Calculated properties

formula; system; theory; remark; transition level below conduction band (+1/0) [eV]; transition level below conduction band (0/-1) [eV]; transition level above valence band (+1/0) [eV]; transition level above valence band (0/-1) [eV]
N on O's site in amorphous InGaZnO4 of low density (5.24 g/cm³); at an O site originally bonded to Ga at 1.86 Å, Ga at 1.88 Å, Zn at 2.04 Å; r²SCAN; "a learned potential made the glass; not checked against measurements, and a related check on crystals missed; a single hole may be bound too weakly; one site in one model"; 1.19; 0.34; 0.37; 1.22